Computed values

Formula & Symmetry & Theory & Bulk modulus [GPa] \\
\hline
Zn$_{2}$AsN$_{3}$ & Cmc2$_{1}$, no. 36 & PET-OMAD-S (machine-learned potential) & 159 \\